Relaxed structures from a DFT study of the aqueous cleavage of the Ge-Ge bond of Ge(GeH3)2(OH)-GeH3 (a cluster model of germanium) by NH2O⁻; 3 further explicit waters

They can include metastable forms and fragments. Learned potentials proposed many of the starting structures.

The reactants' complex (4 Ge, 18 H, 1 N and 5 O atoms, charge -1, singlet), relaxed in B3LYP-D4 in a continuum of water:
28
pbc="F F F"
O 0.104 -0.275 0.968
Ge 0.89 0.284 -0.539
Ge 0.288 2.622 -0.969
Ge 0.166 -1.11 -2.423
Ge 3.324 0.098 -0.288
O -1.704 1.368 1.741
N -2.83 1.156 0.887
O 1.727 -0.508 3.014
O -0.821 -2.687 0.797
O -3.221 -1.476 -0.04
H -1.001 0.69 1.433
H 0.663 3.532 0.222
H 1.037 3.154 -2.214
H -1.225 2.796 -1.234
H 0.942 -0.738 -3.708
H 0.42 -2.611 -2.145
H -1.34 -0.943 -2.723
H 3.721 -1.302 0.237
H 4.046 0.313 -1.638
H 3.883 1.14 0.708
H -2.801 1.893 0.173
H -3.648 1.366 1.465
H 2.507 -0.974 2.679
H 1.119 -0.419 2.21
H -0.417 -1.752 0.86
H -0.37 -3.101 0.046
H -2.412 -1.97 0.218
H -3.049 -0.545 0.265

The products' complex (4 Ge, 18 H, 1 N and 5 O atoms, charge -1, singlet), relaxed in B3LYP-D4 in a continuum of water:
28
pbc="F F F"
O -0.454 0.84 0.747
Ge 0.889 0.175 -0.157
Ge 0.213 -0.924 -2.251
Ge 2.472 -1.09 1.228
Ge -1.538 -2.54 1.603
O 2.004 1.595 -0.666
N 1.35 2.546 -1.52
O -2.707 0.977 -0.481
O -0.165 1.058 3.332
O -1.334 2.411 -2.477
H -0.891 -2.544 0.21
H 0.757 -0.159 -3.477
H 0.799 -2.353 -2.294
H -1.319 -1.035 -2.384
H 3.923 -0.864 0.749
H 2.385 -0.669 2.711
H 2.174 -2.6 1.141
H -2.025 -3.964 1.939
H -0.505 -2.098 2.651
H -2.738 -1.579 1.616
H 1.968 2.649 -2.331
H 1.401 3.441 -1.022
H -1.819 0.887 0.023
H -2.88 0.093 -0.835
H -0.262 0.965 2.326
H 0.579 0.478 3.552
H -1.865 1.914 -1.814
H -0.41 2.39 -2.119

An intermediate (4 Ge, 18 H, 1 N and 5 O atoms, charge -1, singlet), relaxed in B3LYP-D4 in a continuum of water:
28
pbc="F F F"
O 0.814 2.915 -1.501
Ge 0.467 1.189 -0.564
Ge -1.251 0.536 -2.179
Ge 2.77 0.433 -0.886
Ge -0.229 2.461 1.401
O -0.023 -0.678 0.478
N 0.696 -1.037 1.651
O -1.136 -2.876 2.597
O -2.596 -0.859 1.054
O 0.325 -2.721 -1.189
H 1.099 2.75 -2.413
H -0.649 0.555 -3.606
H -1.898 -0.851 -1.969
H -2.392 1.583 -2.168
H 3.073 -0.994 -0.375
H 3.771 1.394 -0.202
H 3.089 0.46 -2.4
H -0.513 1.589 2.644
H -1.531 3.228 1.072
H 0.83 3.514 1.801
H 1.664 -1.237 1.375
H 0.744 -0.209 2.256
H -1.882 -2.422 2.163
H -0.367 -2.291 2.337
H -1.625 -0.763 0.808
H -3.034 -1.076 0.218
H 0.178 -1.947 -0.571
H -0.394 -2.646 -1.833

An intermediate (4 Ge, 18 H, 1 N and 5 O atoms, charge -1, singlet), relaxed in B3LYP-D4 in a continuum of water:
28
pbc="F F F"
O 0.015 0.163 -1.197
Ge 0.573 -0.795 0.242
Ge 3.01 -0.953 0.094
Ge -0.816 -2.779 0.584
Ge -3.287 -0.289 -1.466
O 0.113 0.243 1.715
N 0.768 1.52 1.767
O 2.601 2.675 -0.104
O -2.585 0.613 2.185
O 1.608 1.811 -2.609
H -0.973 0.069 -1.348
H 3.647 -0.242 1.299
H 3.382 -2.447 0.13
H 3.51 -0.333 -1.22
H -2.208 -2.387 1.104
H -0.12 -3.696 1.607
H -0.945 -3.521 -0.758
H -4.07 -0.021 -0.088
H -3.93 -1.738 -1.678
H -4.375 0.474 -2.36
H 0.008 2.208 1.776
H 1.192 1.562 2.699
H 1.982 2.198 0.501
H 2.314 2.409 -1.004
H -3.036 0.392 1.349
H -1.633 0.438 2.001
H 2.253 1.254 -3.07
H 1.002 1.171 -2.153

A reactant or product on its own (3 Ge, 9 H, 1 N and 2 O atoms, singlet), relaxed in B3LYP-D4 in a continuum of water:
15
pbc="F F F"
N 2.324 0.771 0.06
O 1.522 -0.158 -0.699
Ge -0.127 -0.391 0.096
O 0.206 -1.429 1.566
Ge -0.902 1.81 0.827
Ge -1.328 -1.827 -1.47
H 2.678 1.436 -0.634
H 3.139 0.231 0.366
H 0.453 -0.889 2.334
H -0.351 2.12 2.231
H -2.442 1.814 0.875
H -0.421 2.876 -0.173
H -2.718 -2.137 -0.888
H -1.485 -1.09 -2.811
H -0.548 -3.137 -1.68
